Simulation summary

compound & symmetry & case & functional & remark & result & experimental value \\
\hline
AlB5N6 & Cm & neutral nitrogen vacancy (V_N) (site 1 of 6), 36-atom cell & r²SCAN & - & net spin magnetization integrated over the cell 1 μB; largest atomic spin magnetic moment 0.066 μB & - \\
LaAgAl3 & I4mm & (100) surface, 10.9 Å film & LDA & - & WF 4.13 eV & - \\
PtSeTe & P3m1 & (11-20) surface, 5.9 Å film & PBEsol & - & mean nearest-neighbor separation 2.510 Å; film thickness (nucleus to nucleus) 3.736 Å; separation of the closest pair of atoms 2.427 Å & - \\
CsRbSnI6 & F-43m & niobium at the tin position (Nb_Sn), 1 in 4 & PBEsol & - & a-axis lattice constant 11.47 Å; average of the 6 shortest interatomic distances from the doping site 2.770 Å; ΔV_atom/V_atom -0.865 % & - \\
alpha-cristobalite SiO2 & P41212 & (0 0 1) surface, 12.4 Å film & PW91 & - & electron affinity χ 3.82 eV & SiO2 (amorphous): electron affinity = 0.9 eV (298 K) \\
CuAgIn2S4 & P-4m2 & neutral silver vacancy (V_Ag), 32-atom cell, from the pure elements & PBEsol & - & defect formation enthalpy ΔH_f 0.59 eV & - \\
YScAl4N6 & Cm & - & MACE-MPA-0 (machine-learned potential) & - & Hill shear modulus 104.3 GPa; Young's modulus (Voigt–Reuss–Hill average) 265.0 GPa; highest Γ-point phonon frequency of the simulation cell 723.2 cm-1; mixing enthalpy with respect to C2/m YSc5N6 and C2/m YAl5N6 71.29 meV/atom; ν (Hill average) 0.270; polycrystalline longitudinal sound velocity 8.662 km s⁻¹ & - \\
δ′-Ti2N & - & neutral titanium vacancy (V_Ti), 30-atom cell & PBEsol & - & average outward breathing displacement of the defect's nearest neighbours 0.033 Å; max. displacement of host atoms 0.118 Å & - \\
NbMo3S8 & Pmm2 & indium at the molybdenum position (In_Mo) (site 1 of 3), 1 in 6 & LDA & doubtful & D(E) averaged from about 0.4 eV below to about 0.4 eV above E_F 0.501 states/eV per atom & - \\
FeCoPd2 & Pmmm & (1 1 0) surface, 6.6 Å film & PET-OMat-S (machine-learned potential) & - & surface energy 1.59 J m⁻² & - \\
PtPdSi2 & P4mm & aluminum at the silicon position (Al_Si) (next to 4 Pd and 2 Pt), 1 in 16 & PBEsol & doubtful: it includes the strain energy of another functional's geometry & substitutional energy -0.95 eV & - \\
GaAlP2 & P3m1 & (11-20) surface, 7.7 Å film & optB88-vdW & doubtful: it includes the strain energy of another functional's geometry & surface energy 0.95 J m⁻² & - \\
NbMoSe4 & - & sheet & PBE & doubtful & D(E) averaged from about 0.4 eV below to about 0.4 eV above E_F 0.545 states/eV per atom & - \\
GeSi2 & C2/m & (0 0 1) surface, 11.5 Å film, hydrogen-capped & vdW-DF-cx & doubtful: it includes the strain energy of another functional's geometry & γ (relative to bulk and molecular H2) 0.294 J m⁻² & - \\
HfWIr2O8 & Pmmm & - & MACE-MPA-0 (machine-learned potential) & - & cell volume per atom 11.8 Å3/atom & - \\
monoclinic HfO2 & - & (0 0 1) surface, 13.1 Å film & LDA & - & electron affinity χ 3.77 eV & HfO2 (phase not stated): electron affinity = 2.5 eV \\